First-principles data

Formula & Case & Method & Remark & ¹⁷O C_Q [MHz] \\
\hline
amorphous InGaZnO4 of low density (5.53 g/cm³) & O atom (bonded to 2 Ga and 1 Zn; 3.09 Å from the defect) at interstitial H (charge -1; as a hydroxyl; nearest metals Ga at 2.4 Å, Zn at 2.5 Å, Zn at 2.5 Å, Zn at 2.9 Å and Ga at 3.1 Å) & LAK on r2SCAN geometries & such values missed their lab check; a learned potential made the glass; it may ionize in a larger cell; metals trap two of the electrons, and in HSE06 such forms are almost never as stable as charge +1; includes a lasting rearrangement of the glass & 3.86 \\